Calculated properties

When Pd$_4$Ga$_3$Ge (space group R3, no. 146) is calculated with DFT-r2SCAN, the net moment is 0.00 μB per atom.
We ran DFT-r2SCAN on Ag$_2$MgSiSe$_4$ (space group I-4, no. 82) and found that its net moment is 0.00 μB per atom.
We ran DFT-r2SCAN on BaCaMg (space group I4mm, no. 107) (remark: the magnetic order is undecided) and found that its net moment is 0.04 μB per atom.
We ran r²SCAN+rVV10 on CsHgBr$_3$ (space group P3$_1$21, no. 152) and found that its net moment is 0.00 μB per atom.
We ran DFT-r2SCAN on LaTh$_4$As$_5$ (space group C2/m, no. 12) and found that its net moment is 0.00 μB per atom.
We ran DFT (LDA) on In5Bi3 (space group I4/mcm) and found that its net moment is 0.00 μB per atom.
When Ga2Se5 (space group C2/m) is calculated with DFT-r2SCAN, the net moment is 0.00 μB per atom.
We ran r²SCAN+rVV10 on CsDyBeTe3 (space group Cmcm) (remark: 4f moments left out) and found that its net moment is 0.00 μB per atom.
When Dy$_2$MgTiO$_6$ (space group P2$_1$/c, no. 14) is calculated with DFT-HSE06 (remark: 4f moments left out), the net moment is 0.00 μB per atom.
We ran DFT-r2SCAN on Ni4FeS4 (space group P4mm) and found that its net moment is 0.00 μB per atom.
When Ca$_3$SbBO$_3$ (space group P6$_3$/mmc, no. 194) is calculated with DFT-r2SCAN, the net moment is 0.00 μB per atom.
We ran DFT-r2SCAN on ThNbSi3 (space group P63/mmc) and found that its net moment is 0.00 μB per atom.
When CdAlSbS (space group R3m) is calculated with HSE06+D3, the net moment is 0.00 μB per atom.
We ran r²SCAN+rVV10 on AgIn$_2$AsS$_2$ (space group I-4m2, no. 119) and found that its net moment is 0.00 μB per atom.
We ran DFT-r2SCAN on Sc$_3$SiTe$_2$ (space group R-3m, no. 166) and found that its net moment is 0.00 μB per atom.
When CsPt$_2$S$_3$ (space group R-3m, no. 166) is calculated with DFT-r2SCAN, the net moment is 0.00 μB per atom.
When Cu$_2$GeTe$_2$Se (space group Cc, no. 9) is calculated with DFT-r2SCAN, the net moment is 0.00 μB per atom.
When K$_2$Ga$_4$O$_7$ (space group P-31m, no. 162) is calculated with PBE0, the net moment is 0.00 μB per atom.
We ran DFT-r2SCAN on Sr$_2$Bi$_3$Nb$_3$O$_{14}$ (space group P-1, no. 2) and found that its net moment is 0.00 μB per atom.
We ran r²SCAN+U on Mg6ZnMnO8 (space group P4/mmm) and found that its net moment is 0.00 μB per atom.
We ran DFT-r2SCAN on AgMgGaSe$_3$ (space group Cc, no. 9) and found that its net moment is 0.00 μB per atom.
When Ag$_2$SnTeS$_2$ (space group Cmc2$_1$, no. 36) is calculated with HSE06+D3, the net moment is 0.00 μB per atom.
When Lu6Te2S (space group P21/c) is calculated with DFT-r2SCAN, the net moment is 0.00 μB per atom.
When Rh3Cu2Sb (space group P-62m) is calculated with DFT-r2SCAN, the net moment is 0.00 μB per atom.
When V$_5$P$_3$ (space group P6$_3$/mcm, no. 193) is calculated with DFT-r2SCAN (remark: the magnetic order is undecided), the net moment is 0.01 μB per atom.
When U$_3$Ru$_4$P$_4$ (space group Immm, no. 71) is calculated with DFT-r2SCAN, the net moment is 0.00 μB per atom.
When cuspidine-type Gd$_4$Ga$_2$O$_9$ is calculated with DFT-HSE06 (remark: the magnetic order is undecided), the net moment is 0.00 μB per atom.
We ran DFT-r2SCAN on La$_3$Pt$_8$Ga$_3$ (space group C2/m, no. 12) and found that its net moment is 0.00 μB per atom.
We ran r²SCANh on Ba$_4$Ti$_3$O$_{10}$ (space group Fmm2, no. 42) and found that its net moment is 0.00 μB per atom.
When alpha-manganese(II) molybdate (space group C2/m, no. 12) is calculated with DFT-HSE06, the net moment is 0.00 μB per atom.
When KCeAuS$_3$ (space group Cmcm, no. 63) is calculated with r²SCAN+rVV10, the net moment is 0.00 μB per atom.
We ran rev-vdW-DF2 on tetragonal BiOI (space group P4/nmm) and found that its net moment is 0.00 μB per atom.